Within HSE06 + spin-orbit coupling, trigonal GST-225 is found to have a relaxation-time-normalized electrical conductivity of the undoped crystal parallel to the a axis at 900 K of 1.7 ×10¹⁸ per Ω m s, an undoped electrical conductivity over relaxation time along the c axis at 600 K of 0.054 ×10¹⁸ per Ω m s and an undoped electrical conductivity over relaxation time along the c axis at 900 K of 0.51 ×10¹⁸ per Ω m s.
the strontium cadmium uranium oxide Sr2CdUO6 (space group P21/c) was studied in r2SCAN + spin-orbit coupling, where its electrical conductivity per relaxation time σ/τ of the undoped material in its most conductive direction at 900 K equals 0.00023 ×10¹⁸ per Ω m s, its σ_2/τ (undoped, 900 K) equals 0.00018 ×10¹⁸ per Ω m s and its σ_3/τ (undoped, 900 K) equals 0.00018 ×10¹⁸ per Ω m s.
the hafnium zirconium selenide HfZr2Se6 (space group P-3m1) was studied in HSE06 + spin-orbit coupling, where its undoped electrical conductivity over relaxation time along the c axis at 600 K equals 0.0023 ×10¹⁸ per Ω m s and its undoped electrical conductivity over relaxation time along the c axis at 900 K equals 0.056 ×10¹⁸ per Ω m s.
Within HSE, the praseodymium zinc phosphide PrZn3P3 (space group P63/mmc) is found to have a σ/τ (undoped, 300 K) of 0.00039 ×10¹⁸ per Ω m s, a σ/τ (undoped, 600 K) of 0.091 ×10¹⁸ per Ω m s and a σ/τ (undoped, 900 K) of 0.71 ×10¹⁸ per Ω m s.
the K-Cd-Pb compound K2CdPb (space group Cmcm) was studied in r2SCAN + spin-orbit coupling (remark: The undoped crystal's own electrons and holes change the coefficient by 10 μV/K or more up to 10¹⁸ per cm³ at 300 K, up to 10¹⁹ at 600 K and up to 10²⁰ at 900 K, and the second set's often at heavier doping and lower temperature too. Those values hang on the gap, and on giving electrons and holes the same relaxation time. r2SCAN usually makes a gap too narrow. HSE06 gives these bands a gap of 0.36 eV), where its σ/τ (undoped, 300 K) equals 0.041 ×10¹⁸ per Ω m s.
Within HSE, Sm3TlC (space group Pm-3m) is found to have a σ/τ (undoped, 300 K) of 6.0 ×10¹⁸ per Ω m s, a σ/τ (undoped, 600 K) of 12 ×10¹⁸ per Ω m s and a σ/τ (undoped, 900 K) of 20 ×10¹⁸ per Ω m s.
Within r2SCAN + spin-orbit coupling, the lanthanum copper tin sulfide La3CuSnS7 (space group P63) is found to have a σ/τ (undoped, 900 K) of 1.9e-05 ×10¹⁸ per Ω m s.
Within r2SCAN + spin-orbit coupling, the lead titanium oxide Pb9TiO11 (space group P4) is found to have a relaxation-time-normalized electrical conductivity of the undoped crystal parallel to the a axis at 900 K of 5.9e-05 ×10¹⁸ per Ω m s and an undoped electrical conductivity over relaxation time along the c axis at 900 K of 5.9e-05 ×10¹⁸ per Ω m s.
OSb2Sr2Zn2 (space group P63/mmc) was studied in r2SCAN + spin-orbit coupling (remark: The undoped crystal's own electrons and holes change the coefficient by 10 μV/K or more up to 10¹⁸ per cm³ at 900 K, and the second set's often at heavier doping and lower temperature too. Those values hang on the gap, and on giving electrons and holes the same relaxation time. r2SCAN usually makes a gap too narrow. HSE06 gives these bands a gap of 0.94 eV), where its undoped electrical conductivity over relaxation time along the c axis at 600 K equals 0.0014 ×10¹⁸ per Ω m s.
Ba3STe2 (space group P-3m1) was studied in HSE06 + spin-orbit coupling, where its σ/τ (undoped, 900 K) equals 2.3e-05 ×10¹⁸ per Ω m s.
Within HSE06 + spin-orbit coupling, GeIr2Se5 (space group P2/m) is found to have an electrical conductivity per relaxation time σ/τ of the undoped material in its most conductive direction at 600 K of 5e-05 ×10¹⁸ per Ω m s, a σ_2/τ (undoped, 600 K) of 2.4e-05 ×10¹⁸ per Ω m s and a σ_3/τ (undoped, 600 K) of 9.3e-06 ×10¹⁸ per Ω m s.
the lanthanum magnesium arsenide LaMg3As3 (space group P63/mmc) was studied in HSE06 + spin-orbit coupling, where its undoped electrical conductivity over relaxation time along the c axis at 600 K equals 6.7e-05 ×10¹⁸ per Ω m s and its undoped electrical conductivity over relaxation time along the c axis at 900 K equals 0.0042 ×10¹⁸ per Ω m s.
the silver copper aluminum oxide AgCuAl2O4 (space group P-6m2) was studied in r2SCAN + spin-orbit coupling (remark: The undoped crystal's own electrons and holes change the coefficient by 10 μV/K or more up to 10¹⁸ per cm³ at 900 K, and the second set's often at heavier doping and lower temperature too. Those values hang on the gap, and on giving electrons and holes the same relaxation time. r2SCAN usually makes a gap too narrow. HSE06 gives these bands a gap of 2.34 eV), where its relaxation-time-normalized electrical conductivity of the undoped crystal parallel to the a axis at 600 K equals 6.5e-05 ×10¹⁸ per Ω m s and its undoped electrical conductivity over relaxation time along the c axis at 600 K equals 0.00011 ×10¹⁸ per Ω m s.
Within r2SCAN + spin-orbit coupling, the strontium zinc antimonide SrZnSb2 (space group Pnma) (remark: The undoped crystal's own electrons and holes change the coefficient by 10 μV/K or more up to 10²⁰ per cm³ at 300 K, up to 10²⁰ at 600 K and up to 10²¹ at 900 K, and the second set's often at heavier doping and lower temperature too. Those values, of which some even have their sign reversed, hang on the overlap, and on giving electrons and holes the same relaxation time. r2SCAN can close a real gap) is found to have an undoped electrical conductivity over relaxation time along the c axis at room temperature of 8.2 ×10¹⁸ per Ω m s, an undoped electrical conductivity over relaxation time along the c axis at 600 K of 15 ×10¹⁸ per Ω m s and an undoped electrical conductivity over relaxation time along the c axis at 900 K of 26 ×10¹⁸ per Ω m s.
the copper magnesium tin sulfide Cu2MgSn3S8 (space group R-3m) was studied in HSE06 + spin-orbit coupling, where its σ/τ (undoped, 900 K) equals 0.0030 ×10¹⁸ per Ω m s.
Ba2SnSe2S2 (space group P21/m) was studied in r2SCAN + spin-orbit coupling, where its σ/τ (undoped, 900 K) equals 1.2e-05 ×10¹⁸ per Ω m s.